Computed values

## Hg1 S2 Sr1 [R-3m]
r²SCAN results
magnetic moment: 0.00 μB per atom